Simulation summary

crystal	system	functional	remark	dissociation energy at 0 K [eV]
the gas-phase dissociation SiOCl → SiCl + O	-	B2GP-PLYP-D3(BJ)//ωB97X-D3(BJ)	not checked against measurements	5.60
the gas-phase dissociation Hguan → (CH3)2NC(NH)NCH(CH3)2 + iPr	parent molecule: N,N'-diisopropyl-N'',N''-dimethylguanidine	r²SCAN-D4//ωB97X-D3(BJ)	not checked against measurements	2.89
the gas-phase dissociation Mo(NMe2)4 → Mo(NMe2)3 + NMe2	-	PBE0-D3(BJ)//ωB97X-D3(BJ)	not checked against measurements	2.77
gas-phase dissociation GaHMe → GaMe + H	-	ωB97M-V//ωB97X-D3(BJ)	not checked against measurements	1.55
reaction FeCl2(CO)3(g) → FeCl2(CO)2(g) + CO(g)	-	ωB97M-V//ωB97X-D3(BJ)	not checked against measurements; a ground state's spin is unsure	0.17
gas-phase dissociation Ni(CO)3(PMe3) → Ni(CO)2(PMe3) + CO	-	PBE0-D3(BJ)//ωB97X-D3(BJ)	not checked against measurements	1.31
reaction SnO(OH)(g) → Sn(OH)(g) + O(g)	-	B2GP-PLYP-D3(BJ)//ωB97X-D3(BJ)	not checked against measurements	3.45
vapor-phase Ag(PF3) splitting into one silver atom and PF3	-	ωB97M-V//ωB97X-D3(BJ)	not checked against measurements	0.04
reaction SnOBr(g) → SnBr(g) + O(g)	-	ωB97M-V//ωB97X-D3(BJ)	not checked against measurements	3.35
gas-phase dissociation GaMe2Cl → GaMeCl + CH3	-	r²SCAN-D4//ωB97X-D3(BJ)	not checked against measurements	2.94
gas-phase dissociation Ir(EtCp)2 → Ir(EtCp) + EtCp	-	ωB97M-V//ωB97X-D3(BJ)	not checked against measurements	4.64
the gas-phase dissociation Ta(NtBu)(NH2) → Ta(NtBu) + NH2	-	PBE0-D3(BJ)//ωB97X-D3(BJ)	not checked against measurements	4.10